DFT results

We ran DFT-HSE06 on Sc3AuZn3Si2 in #189 and found that its electronic DOS in a window of about ±0.2 eV centered on the Fermi energy is 0.175 states/eV per atom.

We ran DFT-r2SCAN on Sc2AsTe in P63/mmc (-3% biaxial strain in the (0001) plane, other dimensions held) and found that its electronic DOS in a window of about ±0.2 eV centered on the Fermi energy is 0.489 states/eV per atom, its strain-induced change in total energy is 24.83 meV/atom and its avg. in-plane stress (+ = tension) is -6.206 GPa.